{"formula": "alpha-Si3N4", "case": "+0.8% biaxial strain parallel to (11-20)", "xc": "GFN1-xTB (tight binding)", "CBM effective mass [m0]": 0.87, "measured": "Si3N4 (amorphous): electron mass = 0.5 m_e (film, approximate value)"}
{"formula": "LiKTe", "sg": "P4/nmm, No. 129", "case": "+3% biaxial strain parallel to (001)", "xc": "rev-vdW-DF2", "CBM effective mass [m0]": 0.21}
{"formula": "Rh2O3", "sg": "R-3c, No. 167", "case": "(0001) biaxial strain, ε∥ = +1.6%, ε⊥ = 0", "xc": "PBE", "CBM effective mass [m0]": 2.30}
{"formula": "ordered Ge0.375Si0.625", "sg": "Pm, No. 6", "xc": "PBEsol", "remark": "doubtful", "CBM effective mass [m0]": 0.27}
{"formula": "Nb2ScYO8", "sg": "P2, No. 3", "case": "+1.5% biaxial strain parallel to (001)", "xc": "PBEsol", "CBM effective mass [m0]": 2.72}
{"formula": "pseudobrookite Ti2MgO5", "case": "(100) biaxial strain, ε∥ = +2%, ε⊥ = 0", "xc": "optB88-vdW", "remark": "doubtful", "CBM effective mass [m0]": 1.89}
{"formula": "ordered K1.5Na0.5SeO3", "sg": "P-3, No. 147", "xc": "MS2", "CBM effective mass [m0]": 1.34}
{"formula": "ordered In0.75Ga0.25Te0.5Se0.5", "sg": "P3m1, No. 156", "xc": "PBE+D3(BJ)", "remark": "doubtful: the gap is so narrow that the bands may be inverted", "CBM effective mass [m0]": 0.05}
{"formula": "Hf2BiKO6", "sg": "Amm2, No. 38", "xc": "PBE", "CBM effective mass [m0]": 1.09}
{"formula": "WHfO5", "sg": "Pm, No. 6", "case": "under +2.4% shear between [010] and [001]", "xc": "r2SCAN", "CBM effective mass [m0]": 0.76}
{"formula": "Sr2CrN3", "sg": "P-1", "case": "at 12 GPa", "xc": "r2SCAN", "CBM effective mass [m0]": 1.18}
{"formula": "HgCd6SeTe6", "sg": "Cm, No. 8", "xc": "PBEsol", "remark": "doubtful: the gap is so narrow that the bands may be inverted", "CBM effective mass [m0]": 0.03}
{"formula": "ordered MoSe1.5Te0.5", "sg": "P3m1, No. 156", "case": "+1% biaxial strain parallel to (0001)", "xc": "PBE+D3(BJ)", "CBM effective mass [m0]": 0.56}
{"formula": "orthorhombic MgSiN2", "sg": "Pna21", "xc": "PBE", "CBM effective mass [m0]": 0.35}
{"formula": "PbSi4C5", "sg": "R3m", "xc": "mBJ", "CBM effective mass [m0]": 0.36}
{"formula": "Ge2N2O", "sg": "Cmc2_1, No. 36", "xc": "PBEsol", "CBM effective mass [m0]": 0.31}
{"formula": "ordered Hf0.25Ti0.75O2", "sg": "Pmmm, No. 47", "xc": "PW91", "remark": "doubtful", "CBM effective mass [m0]": 0.95}
{"formula": "ilmenite TiNiO3", "case": "uniaxially strained by -2.4% along [1-100]", "xc": "PBE", "remark": "doubtful", "CBM effective mass [m0]": 2.48}
{"formula": "TaVO5", "sg": "Pm", "case": "at 3 GPa", "xc": "LDA", "remark": "doubtful", "CBM effective mass [m0]": 0.95}
{"formula": "Ta2LuYO8", "sg": "P2, No. 3", "xc": "r2SCAN", "CBM effective mass [m0]": 1.87}
{"formula": "ordered Sn0.5Ge0.5O2", "sg": "Pnc2, No. 30", "case": "+3% biaxial strain parallel to (001)", "xc": "PBEsol", "CBM effective mass [m0]": 0.15}
{"formula": "cubic TaNaO3", "sg": "Pm-3m, No. 221", "case": "external pressure of 16 GPa", "xc": "LDA+SOC", "CBM effective mass [m0]": 0.36}
{"formula": "Ga4Se3S", "sg": "P3m1", "case": "+2% biaxial strain in the (0001) plane", "xc": "PBE+D3(BJ)", "CBM effective mass [m0]": 0.11}
{"formula": "NaLiNb2O6", "sg": "R3", "xc": "PBE", "CBM effective mass [m0]": 1.27}
{"formula": "BiSbSeTe2", "case": "sheet", "xc": "PBE+D3(BJ)", "CBM effective mass [m0]": 0.10}
{"formula": "Al4GeO8", "sg": "C2/m, No. 12", "xc": "PBE", "CBM effective mass [m0]": 0.41}
{"formula": "BaSr2Ti3O9", "sg": "P-3m1", "xc": "r2SCAN", "CBM effective mass [m0]": 0.62}
{"formula": "SnSrO3", "sg": "P4/mbm, No. 127", "case": "-1.5% biaxial strain parallel to (001)", "xc": "PBE", "CBM effective mass [m0]": 0.28}
{"formula": "Ge4N4OS", "sg": "Cm, No. 8", "case": "uniaxially strained by +1% along [010]", "xc": "LDA", "CBM effective mass [m0]": 0.29}
{"formula": "ordered Mg2Sn0.5Si0.5O4", "sg": "P3m1, No. 156", "case": "uniaxially strained by +1% along [0001]", "xc": "LDA", "CBM effective mass [m0]": 0.42}
{"formula": "PdPbS2", "sg": "Imma, No. 74", "xc": "r2SCAN", "CBM effective mass [m0]": 0.33}
{"formula": "ordered MoS0.25Se1.75", "sg": "Cm, No. 8", "case": "+1.6% biaxial strain parallel to (100)", "xc": "GFN1-xTB (tight binding)", "CBM effective mass [m0]": 0.95}